HSE06 on r²SCAN geometries predicts that a Zn atom (neighbours O at 1.89, 1.94 and 2.08 Å; H at 1.66 Å; nearest metal Zn at 2.98 Å; 1.66 Å from the defect) at an O vacancy holding one H (charge -1; as H on metal; the missing O was bonded to 1 In and 3 Zn; nearest metals Zn at 1.7 Å, Zn at 1.9 Å, Zn at 2.6 Å, In at 3.1 Å and Ga at 3.3 Å) in amorphous InGaZnO4 (remark: such values missed their lab check; a learned potential made the glass; metals trap two of the electrons, and in HSE06 such forms are almost never as stable as charge +1) has a ⁶⁷Zn quadrupole coupling constant (C_Q) of 23.5 MHz and an asymmetry parameter of the nuclear quadrupole interaction of 0.52.